| compound | space group | system | theory | unit-cell parameter a [Å] | lattice constant c [Å] | average bond length at the dopant site (4 nearest neighbors) [Å] | relative variation of the volume per atom [%] |
|---|---|---|---|---|---|---|---|
| rhombohedral In4Ga3PAs6 | No. 160 | Pb substituting for In (site 1 of 4), 25% Pb | DFT (PBE) | 4.241 | 74.27 | 2.816 | 3.328 |